Simulation summary

compound  system  theory  remark  IR intensity per cell from the dynamic dipole normal to the surface [km/mol]
H/Si(110) (H-capped everywhere but the reacting site)  band of the bend of SiH bonded to three Si (4 modes per cell) at the reacting site before the step SiH2Cl2(g) → SiHCl2* + H* (at two bonded surface atoms (bare Si and bare Si)), 1.3 nm² cell  rev-vdW-DF2  not checked against measurements  2.5